Calculated properties

Task: estimate the r2SCAN result for orthorhombic Co2Hf7As2 (space group Imm2).
Answer: permittivity at 633 nm (ε1) 5.9 and permittivity at 633 nm (ε2) 18

Task: estimate the r2SCAN result for tetragonal SnMgHo (space group I4/mmm).
Answer: permittivity at 633 nm (ε1) 6.8 and permittivity at 633 nm (ε2) 15

Q: What does r2SCAN give for tetragonal In3PdCa4 (space group P4/mmm)?
A: The permittivity at 633 nm (ε1) is -10 and the permittivity at 633 nm (ε2) is 9.7.

Q: What does r2SCAN give for CsCl-type ZnPd?
A: The permittivity at 633 nm (ε1) is -6.8 and the permittivity at 633 nm (ε2) is 7.8.

Q: What does r2SCAN give for monoclinic Pt3Rh7 (space group C2/m)?
A: The permittivity at 633 nm (ε1) is -34 and the permittivity at 633 nm (ε2) is 29.

Q: What does r2SCAN give for tetragonal ordered Sr0.75Ca0.25Mg (space group P4/mmm)?
A: The permittivity at 633 nm (ε1) is -4.8 and the permittivity at 633 nm (ε2) is 12.

Task: estimate the r2SCAN result for cubic Pb4Cs3F12 (space group Im-3m).
Answer: permittivity at 633 nm (ε1) 1.8 and permittivity at 633 nm (ε2) 0.06

Task: estimate the r2SCAN result for CaAg2In5 (space group Immm).
Answer: permittivity at 633 nm (ε1) -23 and permittivity at 633 nm (ε2) 24